tetragonal ordered ScIn0.5Ga0.5 (P4/mmm) by r²SCAN -> unscreened free-carrier plasma energy ħω_p 3.79 eV, smallest principal Drude plasma energy ħω_p 3.51 eV, lowest plasmon energy 13.54 eV, fraction of incident sunlight absorbed by an opaque specimen 46 %, luminous transmittance of a 10 nm thick film 24 %, hyperbolic bandwidth 0.00 eV
orthorhombic Cu2Cr3HfS8 (Pmna) by r²SCAN -> N_3d(EF) of Cu in states/(eV·Cu atom) 0.48, N_3d(EF) of Cr in states/(eV·Cr atom) 0.28, N_5d(EF) of Hf in states/(eV·Hf atom) 0.061, N_3p(EF) of S in states/(eV·S atom) 0.31
tetragonal Au2AgAl (P4/mmm) by r²SCAN -> shortest Au–Al bond length 2.68 angstrom, shortest Au–Ag bond length 2.92 angstrom
orthorhombic CsKUSe4 (Cmcm) by r2SCAN+rVV10 -> ΔEf -1.31 eV/atom